DFT results

| Formula | Space group | Functional | Result |
|---|---|---|---|
| BaS<sub>3</sub> | P-42<sub>1</sub>m, #113 | r²SCAN | electronic permittivity by r2SCAN 5.47 |
| KAuI3 | P21/c | r2SCAN+rVV10 | energy of formation -0.71 eV per atom |
| Ba<sub>4</sub>Mg<sub>3</sub>(CO<sub>3</sub>)<sub>6</sub>(C<sub>2</sub>O<sub>4</sub>) | C2, #5 | PBE0 | computed least direct gap 6.27 eV; density 3.81 g/cm³; energy above competing phases 32 meV/atom |
| BaCd<sub>2</sub>CoO<sub>5</sub> | I4/mcm, #140 | r²SCAN | largest atomic moment 2.85 μB; magnetisation 0.00 T; lead of parallel spins over the best other order -29 meV per magnetic atom |